Simulation summary

Formula & System & Functional & Remark & Log10 of the net rate per site in s⁻¹, ignoring competing reactions (150 °C) & Log10 of the net rate per site in s⁻¹, ignoring competing reactions (250 °C) & Log10 of the net rate per site in s⁻¹, ignoring competing reactions (350 °C) \\
\hline
SiO2 (amorphous, dried, strained exposed Si, 1.4 free OH/nm²) & reaction [C2H6N]* + Ru(tmm)(CO)3 → [C2H6N]Ru(tmm)(CO)2* + CO (Ru(tmm)(CO)3 = tricarbonyl(trimethylenemethane)ruthenium) at a full inhibitor layer of (dimethylamino)trimethylsilane (bound by SiMe3(NMe2) → SiC3H9* + C2H6N*; 0.7 per nm²), 1.45 nm² periodic slab, gas held at 10 Pa & transition-state theory on optB88-vdW//r2SCAN+rVV10 & not checked against measurements; an unconfirmed saddle; one patch of a glass that a learned potential made; the slab has a lower form; with estimated vibrations & -17.4 & -14.3 & -12.1 \\